Calculated properties

PET-OMat-S+D3(BJ) (machine-learned potential) gives Hg6Te5Se in Pm an energy of mixing from HgSe and HgTe in the R3m structure of 3.940 meV/atom.

SOGGA11-X predicts that Hg3Te2Se in Pm (remark: doubtful: it includes the strain energy of another functional's geometry) has an energy of mixing from HgSe and HgTe in the R3m structure of 11.41 meV/atom.